Simulation summary

1. Ni3Sn-type ZrNi3: r2SCAN meta-GGA bulk resistivity times mean free path along the axis where the product is largest 49.2 ×10⁻¹⁶ Ω m²